r²SCAN on HSE06 geometries gives a complex of tin on the hafnium site and a lithium interstitial defect in m-HfO2 (charge 0, spin 1/2, about C1 symmetry, nucleus: O with 3 Hf at 2.15 to 2.23 Å and 1 Sn at 2.17 Å, 2.17 Å from the atom with the most spin) (remark: this charge is never the stable one) a ¹⁷O quadrupolar coupling constant C_Q of -1.41 MHz and a Voronoi atomic spin population ρ of 0.070 electrons. HSE06 hybrid DFT gives a complex of nitrogen on the oxygen site and a copper interstitial defect in alpha-Al2O3 in R-3c (charge +2, spin 1, about C1 symmetry, nucleus: O with 1 Cu at 1.93 Å and 4 Al at 1.93 to 2.09 Å, 1.93 Å from the atom with the most spin, mean of 2 alike) (remark: the sign means little, as η is near 1) a ¹⁷O quadrupolar coupling constant C_Q of -2.84 MHz and an EFG asymmetry parameter η of 0.99. DD-PBE0 on HSE06 geometries predicts that a complex of gallium on the zirconium site and titanium on the zirconium site in baddeleyite (ZrO2) (charge 0, spin 1/2, about C1 symmetry, nucleus: O with 1 Ti at 2.08 Å and 3 Zr at 2.19 to 2.38 Å, 2.47 Å from the atom with the most spin) (remark: a lower, rearranged state exists; the sign means little, as η is near 1) has a ¹⁷O quadrupolar coupling constant C_Q of -1.82 MHz.